| Formula | Functional | Remark | Minimum energy thermochemically required for the reaction at 0 K [eV] |
|---|---|---|---|
| gas-phase dissociative ionization e⁻ + CoEt(CO)4 → CoEt(CO)3 + CO⁺ + 2 e⁻ | B2GP-PLYP-D3(BJ)//ωB97X-D3(BJ) | not checked against measurements | 15.16 |
| gas-phase ion-pair formation e⁻ + HfF2(NMe2) → HfF2⁻ + NMe2⁺ (rearranged) + e⁻ | r2SCAN-D4//ωB97X-D3(BJ) | not checked against measurements | 9.18 |